Simulation summary

formula & symmetry & method & V/N [Å^3/atom] \\
\hline
Ag3PTe4 & Pmn2_1 & DFT-HSE06 & 30.6 \\
Mg4Au3Cu & R-3m & DFT-r2SCAN & 17.0 \\
Ti6N5 & C2/m & PET-MAD-S 1.6 (machine-learned potential) & 10.3 \\
BaRh2Ge2 & I4/mmm & PET-OMAD-S (machine-learned potential) & 20.5 \\